Calculations on NaAu(SO4)2 (P21/c) with r²SCAN yield a bulk modulus K of 27 GPa.

Calculations on CaAcBiTe (R3m) with r2SCAN+rVV10 yield a formation energy from the elements of -1.54 eV/atom.